First-principles data

intermetallic Ni3Cu (Pmmn, orthorhombic) by DFT (LDA) -> theoretical electronic band gap 0.0 eV
Pd4Te3SeBr8 (Cm, monoclinic), constrained to the Pd4Te3SeI8 lattice by HSE06+D3(BJ) -> theoretical electronic band gap 1.3 eV
In7GaTe3Se5 (P3m1, trigonal), at 4.5 GPa by HSE06+D3 -> theoretical electronic band gap 0.8 eV
copper metavanadate (CuV2O6) (P-1, triclinic), (001) biaxial strain, ε∥ = -2.4%, ε⊥ = 0 by DFT-HSE06 -> theoretical electronic band gap 3.4 eV
Zr3Ru2Pt (P4/mmm), +3% biaxial strain in the (001) plane, other dimensions held by r2SCAN-L -> theoretical electronic band gap 0.0 eV
NaAu3HfTe4 (P-43m), +2.4% biaxial strain in the (001) plane by TPSS -> theoretical electronic band gap 0.5 eV
tetragonal CaTiO3 (I4/mcm), +0.8% uniaxial strain along [100] by evGW@r2SCAN -> theoretical electronic band gap 4.9 eV; vs experiment: unstrained CaTiO3 (Pnma): band gap = 3.6 eV (approximate)
Sr2AsI (R-3m, rhombohedral) by RS-DDH -> theoretical electronic band gap 2.6 eV
Mg2SeTe (Pmc21, orthorhombic), ordered, space group Pm, 67% unlike pairs by DFT-HSE06 (remark: doubtful: a label or description may not fit the structure that was computed) -> theoretical electronic band gap 3.1 eV
Cr2OSBr2 (Pmmn, orthorhombic), at 1 GPa by DFT-HSE06 -> theoretical electronic band gap 2.1 eV
intermetallic CoIr2In3 (P-3m1, trigonal), constrained to the CoNi2In3 lattice by DFT-r2SCAN -> theoretical electronic band gap 0.0 eV
intermetallic MgFeIr (Imma, orthorhombic), ↑↓↑↓ spin order by DFT (LDA) -> theoretical electronic band gap 0.0 eV
LiLa2NbO6 (P21/c), +1% uniaxial strain along [001] by DFT-HSE06 -> theoretical electronic band gap 5.1 eV
SnHgSe2 (Cm) by WC -> theoretical electronic band gap 0.0 eV
tantalum niobium nitride TaNb7N4 (P3m1, trigonal) by rev-vdW-DF2 -> theoretical electronic band gap 0.0 eV
In2Al4N3As3 (Cm, monoclinic) by DFT-HSE06 -> theoretical electronic band gap 0.0 eV
rock-salt cesium fluoride (Fm-3m, cubic) by DFT-HSE06 -> theoretical electronic band gap 7.3 eV; vs experiment: band gap = 9.8 eV (NaCl structure)
Y3ScGeBiSe2 (Pm, monoclinic) by HSE03 -> theoretical electronic band gap 0.0 eV
osmium disulfide (OsS2) (Pnnm, orthorhombic) by DFT-PBEsol (remark: doubtful: the gap is so narrow that the bands may be crossed or inverted) -> theoretical electronic band gap 0.1 eV; vs experiment: OsS2 (pyrite, Pa-3): optical gap = 2.0 eV (polycrystal)
intermetallic NbFe2 (Fd-3m, cubic) by DFT-PBEsol -> theoretical electronic band gap 0.0 eV
palladium silicide Pd3Si4 (C2/m, monoclinic) by SOGGA11 -> theoretical electronic band gap 0.0 eV
Sc2Al3SiGe (P-1, triclinic), ordered, space group P-1, 100% unlike pairs by DFT-HSE06 -> theoretical electronic band gap 0.0 eV
magnesium vanadium nitride MgV3N (Pm-3m, cubic), constrained to the MgTi3N lattice by DFT (LDA) -> theoretical electronic band gap 0.0 eV
Pd3P2O8 (P-1, triclinic) by DFT-HSE06 -> theoretical electronic band gap 2.7 eV